Q: What does DFT (r2SCAN) give for copper(I) chloride-IV?
A: The average Bader volume per Cu atom is 13.1 Å3 and the average Bader volume per Cl atom is 21.5 Å3.